First-principles data

At the r²SCAN level, a near-interface V_O plus H for Al₂O₃ on As-terminated GaAs(001) (1.8 Å into the amorphous Al2O3 from interface 1, the upper As-terminated (001) face of GaAs against Al2O3) (remark: one site in one model; this method missed its lab check) shows an Al-H bond distance, charge state -1 of 1.670 Å, an aluminum–hydrogen harmonic stretching wavenumber, charge state -1 of 1571 1/cm, an anharmonic Al–H stretch-mode frequency at charge state -1 of 1523 1/cm, a harmonic Al-D stretch wavenumber at charge state -1 of 1131 1/cm and an Al-D local vibrational mode (LVM) frequency with anharmonic correction, charge state -1 of 1106 1/cm.